Computed values

formula	symmetry	system	functional	result
LiBSe2	I-42d	-1% uniaxial strain along [001]	MS0	optical absorption threshold at 10 per micron 4.472 eV; optical reflectivity at a wavelength of 589 nm 18.37 %; index of refraction n for 589 nm light 2.501; 589 nm extinction coefficient 0.000; index of refraction n for 193 nm light 2.990; 193 nm extinction coefficient 2.121
BaLi4Sb2	R-3m	-	PBEsol+D3(BJ)	calculated direct gap E$_{g}$,dir 1.075 eV
U$_{3}$O$_{8}$ (triuranium octaoxide)	P-31m, No. 162	-	r2SCAN meta-GGA	largest local magnetic moment (spin contribution) 0.964 Bohr magnetons
Ga$_{5}$Al$_{3}$Se$_{7}$S	P3m1, No. 156	at a pressure of 1.5 GPa	r2SCAN meta-GGA	hole effective mass (harmonic mean over directions) 0.511 mₑ